When SrNi<sub>2</sub>Ga<sub>3</sub> [P6/mmm] is calculated with GGA-PBEsol, the average DOS within approximately ±0.2 eV of the Fermi level is 0.702 states/eV per atom, the G<sub>Hill</sub> is 45.88 GPa, the VRH-averaged elastic modulus E is 118.7 GPa, the C11 is 140.7 GPa, the C12 is 45.47 GPa and the C13 is 87.93 GPa. When NiCu<sub>4</sub> [I4/m] (-2.4% biaxial strain in the (001) plane) is calculated with r²SCAN, the average DOS within approximately ±0.2 eV of the Fermi level is 0.401 states/eV per atom, the E(ε) − E(0) is 7.354 meV atom⁻¹ and the mean biaxial stress (tension positive) is -4.960 GPa. When Re<sub>2</sub>Al [I4/mmm] is calculated with DFT-LDA, the average DOS within approximately ±0.2 eV of the Fermi level is 0.461 states/eV per atom. We ran DFT-LDA on TiPt<sub>5</sub>P [P4/mmm] (+1.5% shear strain between [110] and [001]) and found that its average DOS within approximately ±0.2 eV of the Fermi level is 0.617 states/eV per atom, its E(ε) − E(0) is 0.723 meV atom⁻¹ and its shear stress is 1.043 GPa.